hydroxylated wurtzite ZnO(0001), with 5.6 bridging OH per nm², O atom (in C2H7OSn; bonded to H and Sn, and to Zn of the surface; donating an H bond to O) of the adsorbed product of the step O-SnMe3* + H2O → O-SnMe2(OH)* + CH4 (earlier: SnMe4 binds at O-H and loses Me as CH4), coverage 0.92 per nm² | r2SCAN+rVV10 (remark: the slab has an unscreened polarization field; the product may have lower forms) | bond length O-H 1.03 Å | bond length O-Sn 2.02 Å | bond length O-Zn (to the surface) 2.03 Å | hydrogen-bond length from H to its acceptor (donated to O) 1.53 Å | height above the adsorbate-free surface's top heavy atom 0.7 Å
hydroxylated α-Al2O3(0001) (15.3 bridging OH/nm²), surface O atom (bonded to H, and to Ta of the adsorbate; donating an H bond to O; 1.1 Å above the adsorbate-free surface's top heavy atom) beside reacted TaBr5 (turned into Br5HOTa (with OH from the slab, with no bond to the surface)), θ = 0.73 nm⁻² | r2SCAN+rVV10 (remark: other products may be lower) | bond length O-H 1.00 Å | bond length O-Ta (to the adsorbate) 1.95 Å | hydrogen-bond length from H to its acceptor (donated to O) 1.75 Å
hydroxylated (010) face of beta-Ga2O3 bearing 5.8 terminal and 5.8 bridging OH groups per square nanometer, surface O atom (bonded to H and Ga, and to Ga of the adsorbate; 0.3 Å below the adsorbate-free surface's top heavy atom) beside the adsorbed product of the step O-GaEt2* + N2O → O-GaEt(OEt)* + N2 (earlier: GaEt3 binds at O-H and loses Et as C2H6), θ = 0.73 nm⁻² | r2SCAN+rVV10 (remark: the product may have lower forms) | bond length O-H 0.97 Å | bond length O-Ga 1.97 Å | bond length O-Ga (to the adsorbate) 1.96 Å
Si0.5Ge0.5(100) surface with OH bound to the Si atom and H to the Ge atom of each dimer, on alternating sides of the row, surface O atom (bonded to H and Si, and to Zn of the adsorbate; 0.1 Å below the adsorbate-free surface's top heavy atom) beside reacted ZnEt2 (split into C2H5Zn (on Ge and O) and C2H5 (on Si)), θ = 0.82 nm⁻² | r2SCAN+rVV10 (remark: one random arrangement of the alloy; other products may be lower) | bond length O-H 0.97 Å | bond length O-Si 1.71 Å | bond length O-Zn (to the adsorbate) 2.22 Å
aminated monoclinic HfO2(001) (bridging NH2: 3.8 nm⁻², bridging OH: 3.8 nm⁻²), O atom (bonded to H and C, and to Hf of the surface; accepting an H bond from N, donating an H bond to O) of intact adsorbed MeOH, θ = 0.95 nm⁻² | r2SCAN+rVV10 (remark: the surface is metastable, as it has a lower form) | bond length O-H 0.99 Å | bond length O-C 1.43 Å | bond length O-Hf (to the surface) 2.39 Å | hydrogen-bond length from H to its acceptor (accepted from N) 2.28 Å | hydrogen-bond length from H to its acceptor (donated to O) 1.82 Å | height above the adsorbate-free surface's top heavy atom 0.7 Å
hydroxylated bixbyite In2O3(111), with 3.4 bridging OH per nm², O atom (in C4H13N2OSn; bonded to H and Sn) of the adsorbed product of the step O-Sn(NMe2)3* + H2O → O-Sn(NMe2)2(OH)* + HNMe2 (earlier: Sn(NMe2)4 binds at O-H and loses NMe2 as HNMe2), coverage 0.56 per nm² | r2SCAN+rVV10 (remark: the product may have lower forms) | bond length O-H 0.96 Å | bond length O-Sn 2.02 Å | height above the adsorbate-free surface's top heavy atom 3.4 Å
Ge(100)-(2×1), with one OH and one H on each dimer, and every OH on the same side of the row, surface O atom (bonded to H, and to C of the adsorbate; donating an H bond to O; 0.7 Å above the adsorbate-free surface's top heavy atom) beside reacted hexafluoroacetylacetone (enol) (turned into C5H3F6O3 (with OH from the slab, on Ge)), coverage 0.78 per nm² | r2SCAN+rVV10 (remark: other products may be lower) | bond length O-H 0.99 Å | bond length O-C (to the adsorbate) 1.38 Å | hydrogen-bond length from H to its acceptor (donated to O) 1.67 Å
α-cristobalite SiO2 (101) with silanol number αOH = 4.9 nm⁻² (single silanols), surface O atom (bonded to H and Si, and to Ga of the adsorbate; donating an H bond to O; 0.1 Å below the adsorbate-free surface's top heavy atom) beside intact adsorbed GaI3, θ = 0.61 nm⁻² | r2SCAN+rVV10 | bond length O-H 0.98 Å | bond length O-Si 1.68 Å | bond length O-Ga (to the adsorbate) 2.02 Å | hydrogen-bond length from H to its acceptor (donated to O) 1.95 Å
adsorbate-free Cu(100), O atom (bonded to H, and to 4 Cu of the surface) of intact adsorbed OH, θ = 0.99 nm⁻² | r2SCAN+rVV10 | bond length O-H 0.97 Å | bond length O-Cu (to the surface) 2.14 Å | height above the adsorbate-free surface's top heavy atom 1.2 Å